DFT results

According to ωB97M-V/C-PCM//B3LYP-D4, the breaking of the Si-N bond by H2F3⁻(aq) in SiN_x modeled as the cluster Si(OH)3-NH2 (associative pathway, 3 additional explicit waters, etchant concentration 1 mol/L) (remark: this method missed its lab check; the change with temperature is unreliable; ωB97M-V's Si-N barriers are far below those from measured etch rates) has a log10 of the per-bond transition state theory rate in s⁻¹ at 80 °C in 1 M etchant of 7.9.